HfTiNi$_2$ (010) surface (P2$_1$/m), 5.9 Å slab by HISS -> WF 3.97 eV
Fe$_6$CoPt$_2$Ni (110) surface (P4mm), 7.7 Å slab by LDA -> WF 4.91 eV
Mo$_2$Pd$_3$, (001) slab, ≈10-Å-thick layer, film plane {100} in the underlying cubic frame, outermost Pd exchanged for Ag by OFR2 -> WF 4.11 eV
HfMnIr$_2$ (110) surface (Fm$\bar{3}$m), 8.9 Å slab by r²SCAN -> WF 4.50 eV
Mg3VRh4 (P4/mmm), (110) surface, 4.3 Å film by r²SCAN -> WF 3.90 eV
Ni2ZrGe2 (I4/mmm), (100) surface, 5.7 Å film by GGA-PBEsol -> WF 4.50 eV
Mg$_2$Zn$_2$Al (100) surface (P4/mbm), 6.6 Å slab by GGA-PBEsol -> WF 3.77 eV
Be$_6$NiZn (11$\bar{2}$0) surface (R$\bar{3}$m), 7.3 Å slab by SG4 -> WF 4.93 eV
Sr$_2$RhGa (11$\bar{2}$0) surface (R3m), 4.3 Å slab by r2SCAN+D3(BJ) -> WF 2.48 eV
Mg$_3$Au$_2$Ag$_2$ (11$\bar{2}$0) surface (R$\bar{3}$m), 9.2 Å slab by r²SCAN -> WF 4.15 eV
Hf$_5$NbRu$_6$ (001) surface (Immm), 13.6 Å slab by BEEF-vdW -> WF 4.41 eV
CoPtPdNi (100) surface (I$\bar{4}$m2), 7.5 Å slab by BLYP -> WF 4.80 eV